| compound | system | theory | remark | result |
|---|---|---|---|---|
| clean Mo(110) | O atom (bonded to H and C, and to Mo of the surface) of intact adsorbed EtCOOH, coverage = 0.89/nm2 | PBEsol ΔSCF on r²SCAN+rVV10 geometries | not checked against measurements | core-level O 1s binding-energy shift (relative to O bonded to H and C in gaseous EtCOOH, after adding the adsorbate-free surface's work function) -1.75 eV |
| amorphous HfO2 on amorphous Al2O3 | O atom (bonded to 4 Hf at 2.09 to 2.62 Å; 1.1 Å into the amorphous HfO2 from the interface) in a stack | HSE06 ΔSCF | atoms' shifts narrowly missed their lab check; one small model of the interface | ΔBE(O 1s) vs. the amorphous HfO2 interior mean 0.71 eV |